First-principles data

PtSSe-on-SnS2 bilayer, with the PtSSe layer ordered S-Pt-Se upward, going from AbC AbC to AbC BcA stacking by sliding, stacking order: bottom → top, anions: uppercase, in-plane lattices: strained to match; rev-vdW-DF2 (remark: not checked against measurements; sensitive to the choice of valence shells); interlayer binding energy (in AbC AbC stacking) 19.99 meV/Å²; sliding barrier (out of AbC AbC stacking) 30.48 meV per unit cell; sliding barrier per area (out of AbC AbC stacking) 2.640 meV/Å²; sliding barrier (out of AbC BcA stacking) 18.28 meV per unit cell; peak interlayer shear stress (out of AbC AbC stacking) 626 MPa
bilayer of HfSSe (Se-Hf-S from the bottom) on HfSSe (S-Hf-Se from the bottom) sliding from AbC AbC to AbC BcA stacking, stacking listed bottom to top, anions in uppercase; DFT-LDA (remark: not checked against measurements; the LDA lacks long-range dispersion); interlayer binding energy (in AbC AbC stacking) 14.05 meV/Å²
bilayer of BiTeI (Te-Bi-I from the bottom) on BiTeI (I-Bi-Te from the bottom) sliding from AcB CbA to AcB AcB stacking, stacking listed bottom to top, anions in uppercase; rev-vdW-DF2 (remark: not checked against measurements; sensitive to the choice of valence shells); interlayer binding energy (in AcB AcB stacking) 18.09 meV/Å²; sliding barrier (out of AcB AcB stacking) 46.34 meV per unit cell; sliding barrier per area (out of AcB AcB stacking) 2.823 meV/Å²; sliding barrier (out of AcB CbA stacking) 13.78 meV per unit cell; peak interlayer shear stress (out of AcB AcB stacking) 537 MPa
a parallel bilayer of GaSe-type InS on ZrSe2 sliding from AbC AbbA to AbC BccB stacking, sites lettered from the bottom, anions in capitals, strained to a common lattice; DFT-LDA (remark: not checked against measurements; the LDA lacks long-range dispersion); interlayer binding energy (in AbC AbbA stacking) 11.95 meV/Å²
a 4-layer stack of MoS2 in AbA BcB CbC BaB stacking, sites lettered from the bottom, anions in capitals; optB86b-vdW (remark: not checked against measurements; this method probably binds layers somewhat too strongly); interlayer binding energy (per interface) 25.25 meV/Å²
a 4-layer stack of GaS in AbbA BccB CaaC AccA stacking, sites lettered from the bottom, anions in capitals; r²SCAN+rVV10 (remark: not checked against measurements); interlayer binding energy (per interface) 15.58 meV/Å²; electrostatic potential step (vacuum above minus below) -20.8 mV; out-of-plane 2D polarization (positive upward) -0.184 pC/m
bilayer of GaSe-type GaInS2 (S-Ga-In-S from the bottom) on SnSe2 sliding from AbC AbbA to AbC BccB stacking, stacking order: bottom → top, anions: uppercase, in-plane lattices: strained to match; r²SCAN+rVV10 (remark: not checked against measurements); interlayer binding energy (in AbC AbbA stacking) 15.41 meV/Å²; sliding barrier (out of AbC AbbA stacking) 16.54 meV per unit cell; sliding barrier per area (out of AbC AbbA stacking) 1.352 meV/Å²; sliding barrier (out of AbC BccB stacking) 14.92 meV per unit cell
5-layer WS2 slab with the stacking sequence AbA-CaC-AcA-CbC-BcB, stacking listed bottom to top, anions in uppercase; optB86b-vdW (remark: not checked against measurements; this method probably binds layers somewhat too strongly); interlayer binding energy (per interface) 25.25 meV/Å²
PtSe2(1L)/In2Te3(1L) stack (polar In2Te3, α-In2Se3 prototype), 30°-twisted 2×2-on-√3×√3 heterostructure, misfit strain in the polar layer, its octahedral side in contact, its dipole directed away from PtSe2; r²SCAN+rVV10 (remark: not checked against measurements); interlayer binding energy 14.25 meV/Å²; interlayer spacing between the facing atomic planes 3.500 Å; electrostatic potential step (vacuum above minus below) -1.103 V; electron transfer from the polar layer to PtSe2 2.90 ×10¹² cm⁻²
antiparallel bilayer of CdI2-type ZnBr2 on ZrSe2 sliding from AbC AcB to AbC BaC stacking, stacking order: bottom → top, anions: uppercase, in-plane lattices: strained to match; rev-vdW-DF2 (remark: not checked against measurements; sensitive to the choice of valence shells); interlayer binding energy (in AbC AcB stacking) 16.14 meV/Å²; sliding barrier (out of AbC AcB stacking) 18.52 meV per unit cell; sliding barrier per area (out of AbC AcB stacking) 1.514 meV/Å²; sliding barrier (out of AbC BaC stacking) 7.40 meV per unit cell; peak interlayer shear stress (out of AbC AcB stacking) 315 MPa
4L InSe (AbbA/BccB/CbbC/BccB), stacking listed bottom to top, anions in uppercase; rev-vdW-DF2 (remark: not checked against measurements; sensitive to the choice of valence shells); interlayer binding energy (per interface) 15.63 meV/Å²
5-layer stack of BN in Ab Ba Cb Bc Cb stacking, stacking listed bottom to top, anions in uppercase; optB86b-vdW (remark: not checked against measurements; this method probably binds layers somewhat too strongly); interlayer binding energy (per interface) 25.41 meV/Å²